Simulation summary

- BGe2Mo6 (No. 162): DFT (PBEsol) (remark: doubtful: the cell and its end members may not have kept one structure) enthalpy of mixing ΔH_mix from the P-31m end members Mo2Ge and Mo2B -25.08 meV/atom